We ran r²SCAN on tetragonal Cr2Mn3Ga [#123] and found that its average volume per atom is 14 A^3/atom.
When monoclinic Ba2Zn2Ga [#12] is calculated with r²SCAN, the shear modulus G is 9.2 GPa, the modulus of elasticity is 24.6 GPa, the Poisson coefficient is 0.34, the density is 5.36 g/cm³, the incompressibility K is 25.0 GPa and the universal anisotropy index A^U is 2.4.